Simulation summary

r²SCAN on HSE06 geometries run on bixbyite diindium trioxide, S_O defect, charge +1, spin 1/2, about C1 symmetry, nucleus: In with 5 O at 2.08 to 2.34 Å and 1 S at 2.36 Å, 2.36 Å from the atom with the most spin (remark: this charge is never the stable one; the isotropic part lacks core polarization) finished: A_iso(¹¹⁵In) = -30.9 MHz, axial component of the ¹¹⁵In hyperfine tensor, (A∥ − a_iso)/2 = 3.78 MHz
r²SCAN with HSE06 band edges run on monoclinic ZrO2 (P21/c), interstitial W, in the growth that favours it most, with chemical potentials relative to the elements of 0 eV for W (remark: a lower state may be missing; not checked against measurements) finished: E_f(q = +3, EF = E_VBM) = -4.30 eV, E_f(q = +2, EF = E_VBM) = -1.17 eV, E_f(q = +1, EF = E_VBM) = 2.45 eV, E_f(q = 0, EF = E_VBM) = 6.58 eV, E_form (EF at midgap) = 3.51 eV